trigonal Zn$_2$MgBa$_3$O$_6$ (space group P3$_1$12, No. 151) was studied in DFT-r2SCAN, where its density equals 5.45 g/cm³, its energy above competing phases equals 31 meV/atom and its cohesive energy equals 4.76 eV/atom.
Within the study of doping limits (r2SCAN+rVV10, against HSE06's band edges), orthorhombic Hg$_2$MgSe$_2$S (space group Cmc2$_1$, No. 36) is found to have a n-type doping limit below the conduction-band bottom of -0.45 eV and a p-type doping limit above the valence-band top of 0.22 eV.
tetragonal Pt$_4$Fe$_2$Si (space group P4/mmm, No. 123) was studied in DFT-r2SCAN, where its largest atomic moment equals 3.38 μB, its magnetisation equals 0.82 T, its size of the spin polarisation at Fermi level equals 35 % and its lead of parallel spins over the best other order equals 25 meV per magnetic atom.
Within G₀W₀@r2SCAN (with r2SCAN's spin-orbit coupling added), orthorhombic GaMgON (space group Pca2$_1$, No. 29) is found to have a theoretical least direct gap by G0W0 with spin-orbit coupling of 4.08 eV and a theoretical excess of the least direct gap over the band gap by G0W0 with spin-orbit coupling of 0.01 eV.
Within DFT-HSE06, tetragonal CdNa$_2$SiS$_4$ (space group I$\bar{4}$2m, No. 121) is found to have a theoretical band gap of 3.0 eV.
Within r2SCAN+rVV10, ZnGeSe3 (space group P2221) is found to have a density of 5.03 g/cm³ and a cohesive energy of 3.27 eV/atom.
Within DFT-r2SCAN, CaFe3Ni2 (space group P6/mmm) is found to have a shear modulus of 50 GPa and a Young's modulus of 131 GPa.
Within DFT-r2SCAN, trigonal CoMn$_2$As$_3$ (space group P$\bar{3}$m1, No. 164) is found to have an energy of formation of -0.4 eV per atom.
Within DFT-r2SCAN, trigonal Zr$_{10}$Sc$_7$Li$_4$N$_{19}$ (space group P$\bar{3}$m1, No. 164) is found to have a volume of 11 Å³ per atom.
Tl4Sr8PdNb10WO40 (space group Pm) was studied in r2SCANh, where its density equals 6.06 g/cm³ and its energy above competing phases equals 25 meV/atom.
Within r2SCAN+rVV10, SrCaI4 (space group P2/c) is found to have a density of 4.07 g/cm³, an energy above competing phases of 33 meV/atom and a cohesive energy of 3.53 eV/atom.
Within DFT-r2SCAN, orthorhombic Mn$_{11}$Ge$_8$ (space group Pnma, No. 62) is found to have a bulk modulus of 80 GPa.
tetragonal hafnium dinitride(001) (space group I4/mcm, No. 140) was studied in DFT-r2SCAN, where its surface energy equals 1.2 J/m².
tetragonal Al$_4$CuFe$_3$(001) (space group P4/mmm, No. 123) (slab: large) was studied in RPBE, where its adsorption energy of H by RPBE equals -0.36 eV, its adsorption energy of N by RPBE equals -1.12 eV and its adsorption energy of H less that of N by RPBE equals 0.76 eV.
Within r2SCAN+rVV10, orthorhombic Bi$_2$Nb$_5$Te$_2$ (space group Pmna, No. 53) is found to have a density of 8.63 g/cm³, a cohesive energy of 5.09 eV/atom and a states at Fermi level of 0.711 per eV per atom.
Within DFT-r2SCAN, orthorhombic Zr$_6$Ge$_2$Si$_9$P(010) (space group Cmcm, No. 63) is found to have an adsorption energy of H by r2SCAN of -0.69 eV, an adsorption energy of S by r2SCAN of -0.62 eV and an adsorption energy of H less that of S by r2SCAN of -0.07 eV.
Within a hydrogen-like model (on r2SCAN+rVV10's band mass), Cl on S's site in chalcopyrite AgInS2 (space group I-42d) (remark: a hydrogen-like estimate) is found to have a dopant donor level below the conduction-band bottom of 0.02 eV and a defect's deepest level, from the nearer band edge of 0.02 eV.
orthorhombic GeSi$_{13}$C$_{14}$ (space group Pmm2, No. 25) was studied in DFT-r2SCAN, where its electronic permittivity by r2SCAN equals 6.59.
triclinic Ho$_2$ZnS$_2$O$_{14}$Te$_2$ (space group P$\bar{1}$, No. 2) was studied in DFT-r2SCAN, where its volume equals 13 Å³ per atom.
Within r2SCAN+rVV10, monoclinic Ge$_3$Mo$_2$O$_{12}$ (space group P2/m, No. 10) is found to have a volume of 11 Å³ per atom.
orthorhombic Cd$_2$HgCs$_2$Te$_4$(001) (space group Ibam, No. 72) was studied in r2SCAN+rVV10, where its ionization potential equals 3.1 eV.
Within r2SCANh, triclinic Mn$_7$Y$_7$CeCaO$_{24}$ (space group P1, No. 1) is found to have a volume of 12 Å³ per atom.
tetragonal Ga$_2$ZnSiAs$_4$ (space group I$\bar{4}$2m, No. 121) was studied in DD-RSH-CAM with spin-orbit coupling, where its theoretical excess of the least direct gap over the band gap by DD-RSH-CAM equals 0.05 eV.
ReRu3Si4 (space group R3) (no spin) was studied in DFT-r2SCAN, where its density equals 9.49 g/cm³, its cohesive energy equals 6.19 eV/atom and its states at Fermi level equals 0.438 per eV per atom.